Computed values

amorphous SiO2 with 4.1 OH per nm², bis(cyclopentadienyl)ruthenium adsorbed on a full inhibitor layer of trimethoxy(propyl)silane (bound by Si(nPr)(OMe)3 + H* → SiC5H13O2* + CH4O; 2.8 per nm²), 1.45 nm² cell
functional: r2SCAN+rVV10
remark: one patch of a glass that a learned potential made; the slab has a lower form
smallest separation between an H atom of the molecule and an O atom of an inhibitor: 2.31 Å
z(Ru, precursor) − z(top heavy atom, undisturbed layer): 2.0 Å
q_Bader of the adsorbed molecule: 0.01 e